- hexagonal GeRhSc (P-62m), (0001) surface, outermost layer Sc3Ge, subsurface Rh3Ge2 and, on the other side, outermost layer Rh3Ge2, subsurface Sc3Ge: r2SCAN average surface energy 2.01 J m-2, azimuthally averaged mean surface stress (tensile > 0) 1.1 N/m
- Y2BiO2 (I4/mmm), (001) surface, ending in Y over 2 O and, on the other side, ending in Bi over Y: r2SCAN average surface energy 1.31 J m-2, azimuthally averaged mean surface stress (tensile > 0) -0.3 N/m
- Sc7P3 (P63mc), (10-11) surface, ending in 2 Sc over ScP and, on the other side, ending in Sc over 2 P: r2SCAN average surface energy 1.35 J m-2, azimuthally averaged mean surface stress (tensile > 0) 0.9 N/m
- La6P2Se3S (C2/m), (001) surface, ending in S over La and, on the other side, ending in La over Se, La, P, La, Se, La and P: r2SCAN+rVV10 average surface energy 1.22 J m-2, azimuthally averaged mean surface stress (tensile > 0) 0.4 N/m
- HoV6Sn6 (P6/mmm), (0001) surface, ending in 2 Sn over Sn and, on the other side, ending in Sn over 3 V: r2SCAN average surface energy 1.39 J m-2, azimuthally averaged mean surface stress (tensile > 0) 3.3 N/m
- monoclinic As4Hf2Pd4Ti (Pm), (1 0 -1) surface, outermost layer As, subsurface Pd and, on the other side, outermost layer Pd, subsurface Pd, As, Pd and Ti: r2SCAN average surface energy 1.21 J m-2, azimuthally averaged mean surface stress (tensile > 0) 0.7 N/m
- Y3Zr3CuTe2 (P-62m), (0001) surface, ending in Zr3Te2 over Y3Cu and, on the other side, ending in Y3Cu over Zr3Te2: r2SCAN average surface energy 1.31 J m-2, azimuthally averaged mean surface stress (tensile > 0) 1.4 N/m
- ZrMn6GaSn5 (P-6m2), (0001) surface, ending in 2 Sn over Sn and, on the other side, ending in Sn over 3 Mn: r2SCAN average surface energy 0.76 J m-2, azimuthally averaged mean surface stress (tensile > 0) 1.4 N/m
- La16Ni8O33 (I-4), (101) surface, ending in Ni4O4 over O and O and, on the other side, ending in O over 3 O, O and La: r2SCAN average surface energy 1.08 J m-2, azimuthally averaged mean surface stress (tensile > 0) 0.7 N/m
- CoNi3Si4 (Pm), (100) surface, ending in Si over CoNi and, on the other side, ending in Si over 2 Ni: r2SCAN average surface energy 2.64 J m-2, azimuthally averaged mean surface stress (tensile > 0) 1.8 N/m
- tetragonal C4Nb4Ta (I4/m), (1 1 0) surface, outermost layer Ta, subsurface NbC and, on the other side, outermost layer NbC, subsurface C: r2SCAN average surface energy 2.89 J m-2, azimuthally averaged mean surface stress (tensile > 0) 1.7 N/m
- YRh2Si2 (I4/mmm), (001) surface, ending in Y over Si and, on the other side, ending in Si over 2 Rh: r2SCAN average surface energy 1.68 J m-2, azimuthally averaged mean surface stress (tensile > 0) 0.0 N/m
- AgHgPS4 (Pc), (10-1) surface, ending in half a plane of S over 2 S and, on the other side, ending in half a plane of S over S and AgHgP: r2SCAN average surface energy 0.40 J m-2, energy of filled surface states above the top of the valence band 0.83 eV, azimuthally averaged mean surface stress (tensile > 0) 0.4 N/m
- orthorhombic CuGa4PtSc2 (Amm2), (0 0 1) surface, outermost layer Sc, subsurface 2 Ga and Pt and, on the other side, outermost layer Sc, subsurface 2 Ga and Cu: r2SCAN average surface energy 1.35 J m-2, azimuthally averaged mean surface stress (tensile > 0) 0.8 N/m
- Y4IrTe2Se (P2/m), (001) surface, ending in 2 Te over 2 Y and, on the other side, ending in 2 Y over IrSe: r2SCAN+rVV10 average surface energy 1.26 J m-2, azimuthally averaged mean surface stress (tensile > 0) 0.1 N/m
- hexagonal AsSr (P-62m), (10-11) surface, outermost layer half a layer of Sr, subsurface As: r2SCAN+rVV10 average surface energy 0.87 J m-2, energy of filled surface states above the top of the valence band 0.22 eV, azimuthally averaged mean surface stress (tensile > 0) 0.4 N/m
- Sr6NbO8 (Fm-3m), (111) surface, ending in half a plane of Sr over O: r2SCAN average surface energy 0.60 J m-2, azimuthally averaged mean surface stress (tensile > 0) 0.1 N/m
- orthorhombic Al4CeNi (Cmcm), (0 0 1) surface, outermost layer Al, subsurface Al and CeNiAl and, on the other side, outermost layer Al, subsurface CeNiAl: r2SCAN average surface energy 1.64 J m-2, azimuthally averaged mean surface stress (tensile > 0) 0.9 N/m
- NbNi4Rh (F-43m), (111) surface, ending in Rh over Ni and, on the other side, ending in 3 Ni over Nb: r2SCAN average surface energy 2.60 J m-2, azimuthally averaged mean surface stress (tensile > 0) 1.8 N/m
- orthorhombic Ba2Cu3LaO7 (Pmmm), (0 1 0) surface, outermost layer Ba2LaO3, subsurface Cu3O4 and, on the other side, outermost layer Cu3O4, subsurface Ba2LaO3: r2SCAN average surface energy 1.03 J m-2, azimuthally averaged mean surface stress (tensile > 0) 2.0 N/m
- Al8Ge (I4/mmm), (110) surface, ending in 3 Al over 3 Al and, on the other side, ending in Al2Ge over 3 Al: r2SCAN average surface energy 0.91 J m-2, azimuthally averaged mean surface stress (tensile > 0) 2.1 N/m
- tetragonal HfPt4Sb4Ti2 (I-42m), (0 0 1) surface, outermost layer half a layer of Pt, subsurface Sb and, on the other side, outermost layer half a layer of Pt, subsurface HfSb2: r2SCAN average surface energy 1.52 J m-2, azimuthally averaged mean surface stress (tensile > 0) 1.1 N/m
- Tm-123 (Ba2Cu3O7Tm), (0 0 1) surface, outermost layer Cu, subsurface 2 O and, on the other side, outermost layer Ba, subsurface O: r2SCAN average surface energy 0.74 J m-2, azimuthally averaged mean surface stress (tensile > 0) 1.6 N/m
- trigonal CdSe2Zn (P3m1), (10-12) surface, outermost layer half a layer of Se, subsurface CdSe and, on the other side, outermost layer half a layer of Se, subsurface Zn: r2SCAN+rVV10 average surface energy 0.71 J m-2, energy of filled surface states above the top of the valence band 0.54 eV, azimuthally averaged mean surface stress (tensile > 0) 0.1 N/m